First-principles data

According to HSE06, the Mg_B-H_i complex in h-BN (at the measured lattice, charge -1, spin 1/2, about Cs symmetry, nucleus: B with 3 N at 1.48 to 1.51 Å, with the most spin) (remark: this charge is never the stable one; in a test radical the isotropic part was over 25% off the all-electron value) has an A(¹¹B) principal value (smallest in magnitude) of 51.6 MHz, a boron-11 HFC principal value (second largest in magnitude) of 51.7 MHz, a boron-11 HFC principal value (largest in magnitude) of 130 MHz and a core spin-polarisation contribution to the ¹¹B Fermi contact term of -33.4 MHz.
According to HSE06, the B_Si-C_Si complex in 4H-SiC (space group P63mc) (4H polytype, charge 0, spin 1/2, on the quasi-cubic site of Si and the quasi-cubic site of Si, about C1 symmetry, nucleus: B with 3 C at 1.64 Å, part of the defect, 2.64 Å from the atom with the most spin) (remark: in a test radical the isotropic part was over 25% off the all-electron value) has an A(¹¹B) principal value (smallest in magnitude) of 0.81 MHz, a boron-11 HFC principal value (second largest in magnitude) of 0.93 MHz, a boron-11 HFC principal value (largest in magnitude) of 5.23 MHz and a core spin-polarisation contribution to the ¹¹B Fermi contact term of 0.15 MHz.